DFT results

Task: estimate the RPBE//rev-vdW-DF2 result for Ta(CH3NCH2) adsorbed on N-terminated ε-TaN(10-11) (remark: the same calculation in rev-vdW-DF2 missed its lab check).
Answer: formation energy relative to Ta(s), CH4(g), NH3(g) and H2(g) 2.13 eV

Task: estimate the B2GP-PLYP-D3(BJ)//ωB97X-D3(BJ) result for the gas-phase DEA reaction TaHCl4 + e⁻ → TaHCl3 + Cl⁻ (remark: not checked against measurements).
Answer: reaction threshold energy from thermochemistry at 0 K 0.54 eV

Task: estimate the rev-vdW-DF2 result for atomic O adsorbed on Ru(0001) precovered with 2.0 tmm per nm² (1.02 nm² cell, tmm: trimethylenemethane) (remark: this method missed its lab check on clean surfaces).
Answer: formation energy ΔEf with respect to gaseous H2O and H2 -0.56 eV and shift in adsorption energy vs. the clean surface (positive if weaker) 0.08 eV

Task: estimate the r²SCAN+rVV10 result for wurtzite AlN with B on 16.7% of the cation sites ((0001) film at 0% biaxial strain, one quasi-random Al40B8N48 cell) (remark: not checked against measurements).
Answer: vL along c at constant D 11.23 km s⁻¹

Q: What does r²SCAN-D4//ωB97X-D3(BJ) give for gaseous Cu(OMe)2 (name: dimethoxocopper) (remark: not checked against measurements; a ground state's spin is unsure)?
A: The adiabatic IE is 8.58 eV.

Task: estimate the rev-vdW-DF2 result for CH3 on the (111) surface of rhodium precovered with 6.0 CO species per nm² (supercell area of 1.01 nm²).
Answer: q_Bader(ads) -0.03 e, adsorption-induced work function shift Δφ -0.15 eV and upper end of the adsorbate's harmonic vibrational spectrum 3058 1/cm

Task: estimate the transition-state theory on r²SCAN+rVV10 result for one adsorbed Cu atom on the bare (10-10) surface of GaN (remark: this method missed its lab check on barriers; a lower route may have been missed).
Answer: adatom hop rate per path along the second-easiest diffusion direction at 25 °C 2.8e-09 s⁻¹, adatom hop rate per path along the second-easiest diffusion direction at 100 °C 6.4e-05 s⁻¹, adatom hop rate per path along the second-easiest diffusion direction at 250 °C 5.9 s⁻¹ and adatom hop rate per path along the second-easiest diffusion direction at 400 °C 3400 s⁻¹

Q: What does rev-vdW-DF2 give for F atom transfer from adsorbed SiHF3 to the Si-terminated (112) surface of tetragonal WSi2, leaving SiHF2* (remark: not checked against measurements)?
A: The reaction energy relative to isolated adsorbed species, without coadsorbate interactions is -0.88 eV.

Q: What does DFT-HSE06 give for a Si atom (bonded to 1 O at 1.64 Å and 3 Si at 2.40 to 2.58 Å; 1.3 Å from the defect's centre; 0.6 Å into the Si from the interface) at an O vacancy (charge 0; 0.3 Å into the Si from the interface) in a stack of SiO2 on Si(001) (remark: one small model of the interface)?
A: The q_Si (IAO, ground state) is 0.57 e.

Task: estimate the DFT (LDA) result for dysprosium-doped AlN, hexagonal BN-like polymorph with planarity enforced, 16.7% cation-site doping (fully relaxed Al40Dy8N48 supercell, one special quasi-random structure) (remark: not checked against measurements).
Answer: energy relative to the wurtzite phase 204.6 meV per formula unit

Q: What does LDA on r²SCAN+rVV10 geometries give for an unsupported (101) thin film of I41/amd anatase TiO2 with a thickness of 6 metal-atom layers (pristine surface, (2×1) cell) (remark: not checked against measurements)?
A: The surface energy σ (mean of both faces) is 0.80 J/m2 and the vacuum-level difference ΔE_vac between the two sides (absolute value) is 0.01 eV.

Q: What does ωB97M-V//r²SCAN+rVV10 give for the reaction In(hfac)* + 2 F* → In vacancy + InF2(hfac)(g) at a top In atom (originally bonded to 6 F) on InF3(01-12) facet (1.17 nm² supercell) (remark: not checked against measurements)?
A: The desorption energy (E_des) of the etch product is 4.49 eV.

Q: What does r²SCAN ΔSCF on r²SCAN+rVV10 geometries give for a C atom (bonded to O and Mo, and to 3 W of the surface; one of 3 alike) of intact adsorbed Mo(CO)6 on bare W(110) surface (surface coverage 0.88 nm⁻²) (remark: not checked against measurements; at best metastable, as a reacted form is lower)?
A: The chemical shift ΔEb of the C 1s photoelectron line after adding the work function of the surface without adsorbates, taking C attached to O and Mo in gas-phase Mo hexacarbonyl as zero is -3.98 eV, the initial-state part of the C 1s shift (relative to C bonded to O and Mo in gaseous hexacarbonylmolybdenum, after adding the adsorbate-free surface's work function) is -0.50 eV and the final-state (screening) part of the C 1s shift (relative to C bonded to O and Mo in gaseous hexacarbonylmolybdenum, after adding the adsorbate-free surface's work function) is -3.48 eV.

Task: estimate the optB88-vdW//rev-vdW-DF2 result for cyclo[CH2CH2CH2CHCH]* → cyclo[CH2CH2CHCHCH]* + H* on Si-terminated IrSi(011) (b < a < c) (remark: not checked against measurements).
Answer: reaction energy relative to isolated adsorbed species, without coadsorbate interactions -0.07 eV

Task: estimate the HSE06 ΔSCF on r²SCAN geometries result for an O atom (neighbours Zn at 1.95 Å (which has 4 O), In at 2.07 Å (5 O), In at 2.08 Å (4 O); 2.57 Å from the defect) at an O vacancy holding two H (charge 0; as two H on metals; the missing O was bonded to 2 In, 1 Ga and 1 Zn; nearest metals Ga at 1.7 Å, Zn at 2.0 Å, In at 2.2 Å, In at 2.6 Å and Zn at 3.3 Å) in a-InGaZnO4 cooled at a rate of 3 × 10¹² K/s (remark: not checked against measurements; a learned potential made the glass).
Answer: O 1s chemical shift in binding energy, referenced to the average of all O sites in the defect-free film 0.11 eV

Q: What does r²SCAN+rVV10 give for one W adatom on strained Cu(111) (εxx = εyy = +3%)?
A: The shortest distance to an Cu atom at the most stable adsorption site is 2.49 angstrom, the height above the topmost atom of the clean surface at the most stable adsorption site is 1.92 angstrom, the q_Bader at the most stable adsorption site is 0.25 e and the abs(ms) of the adatom from Hirshfeld partitioning, lowest-energy adsorption site is 3.73 μB.

Q: What does r²SCAN-D4//ωB97X-D3(BJ) give for the gas-phase ligand exchange Pt(MeCp)(CH3)3 + SiH3N(CH3)2 → Pt(N(CH3)2)(MeCp)(CH3)2 + SiH3CH3 (remark: not checked against measurements)?
A: The H(TS) − H(separated reactants) at 298 K on the singlet (S = 0) surface is 164.1 kJ mol⁻¹.

Q: What does r²SCAN on HSE06 geometries give for vanadium (V, which isn't a vacancy) on Si's site in diamond cubic Si (Fd-3m) (charge 0, spin 1/2, about D2d symmetry, nucleus: Si with 3 Si at 2.35 Å and 1 V at 2.45 Å, 2.45 Å from the atom with the most spin, mean of 4 alike) (remark: the ground state is unsure; sensitive to the k-mesh)?
A: The N↑ − N↓ in the atom's Voronoi cell is -0.050 electrons.

Q: What does r²SCAN+rVV10 give for the reaction Zr-O + NH3 → Zr-NH2 + H-O of one molecule with one Zr-O bond in ZrO2 with an amorphous structure (after reaction at one 2.02 Å bond chosen for a low-lying TS, a site with 6 O neighbors on the attacked Zr and 3 Zr on the leaving O, at 130° and 132° to the bond) (remark: a learned potential made the glass; other bonds change too; the attacked bond doesn't fully break)?
A: The net atomic charge on the attacked Zr (Bader) is 2.63 e, the net Bader charge on the departing O is -1.35 e, the Bader charge of the nitrogen from the molecule is -1.44 e and the Bader charge on the transferred H atom is 0.62 e.

Q: What does r²SCAN+rVV10 give for one Ar atom in amorphous hydrogenated carbon (a-C:H) containing 36 at.% hydrogen (C96H54 model) (bottleneck of one simulation box, all-C ring of size 24, nearest atom of the unperturbed glass 1.72 Å from the center, minimum guest–host separation r(Ar···H) = 2.09 Å) (remark: the glass is a bond-switching model)?
A: The diffusion jump length λ is 4.7 angstrom, the maximum host-atom displacement between the endpoints of the migration step is 0.4 angstrom, the Em of that single hop from its higher-energy site (coarser settings) is 1.22 eV and the Em of that single hop from its lower-energy site (coarser settings) is 1.79 eV.

Q: What does ωB97M-V with measured sublimation enthalpies give for the reaction Ni(tmeda)Cl2(g) + 2 Al(C2H5)3(g) → Ni(s) + 2 Al(C2H5)2Cl(g) + tmeda(g) + C2H4(g) + C2H6(g) (tmeda: tetramethylethylenediamine) (remark: this method missed its lab check)?
A: The 298 K reaction enthalpy is -1.15 eV.

Task: estimate the r²SCAN+rVV10 result for ZnO in the layered hexagonal phase, with the layers constrained to be flat (in-plane cell vectors of the wurtzite phase's (0001) plane scaled by +3% biaxial strain) (remark: not checked against measurements).
Answer: a 3.322 angstrom and c-axis lattice constant 4.614 angstrom

Task: estimate the r²SCAN ΔSCF on r²SCAN+rVV10 geometries result for a surface Si atom (bonded to 4 Ni and Si, and to Ta of the adsorbate; level with the adsorbate-free surface's top heavy atom) beside reacted TaCl5 (split into Cl3Ta (on Ni and Si) and 2 × Cl (on Si)) on clean NiSi(010) surface (indexed in Pnma with b as the shortest axis) (surface coverage 0.89 nm⁻²) (remark: its lab check passed, but had no case like this; the thin slab distorts; the surface is metastable, as it has a lower form; other products may be lower).
Answer: EB(Si 2p3/2) (EF = 0, calibrated to one experimental line) 99.25 eV, Si 2p3/2 binding energy shift relative to the substrate peak -0.32 eV, initial-state contribution to the substrate-referenced silicon 2p3/2 binding-energy shift -0.32 eV and Si 2p3/2 core-level shift from the substrate line (final-state part only) 0.00 eV

Task: estimate the r²SCAN+rVV10 result for the reaction Mg* + TiF4(g) → [1 Ti in Mg's place, with 2 F adsorbed]* + MgF2(g) at a top Mg atom (originally bonded to 5 O) on clean MgO(100) (1.41 nm² supercell) (remark: not checked against measurements).
Answer: ΔE_conv 1.01 eV